Computed values

Task: estimate the HSE06 result for AlBNP (P3m1, no. 156).
Answer: calculated minimum direct band gap 2.19 eV, density ρ 3.01 g/cc and signed distance to the hull of all other phases (positive above) 208 meV/atom

Task: estimate the r2SCAN result for a (20-1)-oriented AlAu6Li5 surface (P2/m, no. 10).
Answer: surface formation energy 0.8 J/m2

Q: What does r2SCAN give for LiPV (P4/nmm, no. 129)?
A: The Wulff-averaged surface energy is 0.90 J/m2, the surface area fraction of the dominant form on the equilibrium crystal shape is 57 %, the ECS flatness is 3, the particle elongation (Gibbs–Wulff construction) is 1, the sphericity (Wulff construction) is 0.77 and the ΔEf (5 nm particle) is -0.660 eV/atom.

Q: What does r2SCAN give for a (101)-oriented scandium digermanide surface (Cmcm, no. 63)?
A: The surface formation energy is 1.1 J/m2.